Simulation summary

3C-GaP, antisite phosphorus on the gallium sublattice (P(Ga)), charge +1, spin 1/2, about C3v symmetry, nucleus: P with 3 Ga at 2.34 to 2.35 Å and 1 P at 2.57 Å, with the most spin by DD-PBE0 on HSE06 geometries (remark: the isotropic part lacks core polarization) => isotropic ³¹P hyperfine coupling constant 587 MHz, dipolar ³¹P hyperfine coupling T (A∥ = A_iso + 2T) 122 MHz
wurtzite GaN, iron-phosphorus pair (Fe(Ga)–P(N)), charge +1, spin 2, about C3v symmetry, nucleus: P with 1 Fe at 2.22 Å and 3 Ga at 2.26 Å, part of the defect, 2.22 Å from the atom with the most spin by HSE06 hybrid DFT (remark: may be spin-contaminated; the isotropic part lacks core polarization) => isotropic ³¹P hyperfine coupling constant 3.70 MHz, dipolar ³¹P hyperfine coupling T (A∥ = A_iso + 2T) -25.7 MHz
zinc blende InP, phosphorus-phosphorus pair (P(In)–P(In)), charge +1, spin 1/2, about C1 symmetry, nucleus: P with 3 P at 2.24 to 2.27 Å, part of the defect, 5.02 Å from the atom with the most spin by HSE06 hybrid DFT (remark: this charge is never the stable one; the isotropic part lacks core polarization) => isotropic ³¹P hyperfine coupling constant -10.6 MHz, dipolar ³¹P hyperfine coupling T (A∥ = A_iso + 2T) 1.23 MHz
4H-SiC (P63mc, no. 186), magnesium-phosphorus pair (Mg(Si)–P(C)), 4H polytype, charge +1, spin 1, on the quasi-cubic site of C and the quasi-cubic site of Si, about Cs symmetry, nucleus: P with 3 Si at 2.14 to 2.16 Å and 1 Mg at 2.36 Å, part of the defect, 3.19 Å from the atom with the most spin by DD-PBE0 on HSE06 geometries (remark: the isotropic part lacks core polarization) => isotropic ³¹P hyperfine coupling constant 113 MHz, dipolar ³¹P hyperfine coupling T (A∥ = A_iso + 2T) 24.9 MHz